substitutional N on the O site near the interface of SiO2 on the polar faces of Al0.25Ga0.75N, 5.5 Å deep in a-SiO2 on N-face Al0.25Ga0.75N (000-1), interface 2, 2 Si neighbours; HSE06 (remark: one site in one model; not converged with the cell's size; this method missed its lab check); +2/+1 CTL relative to the Al0.25Ga0.75N VBM: 1.32 eV; energy from the +2/+1 defect transition level up to the Al0.25Ga0.75N CBM: 2.40 eV; trap energy E_T − E_V for the +2/+1 transition, with respect to the a-SiO2 valence band: 2.16 eV; E_CBM(a-SiO2) − ε(+2/+1): 5.32 eV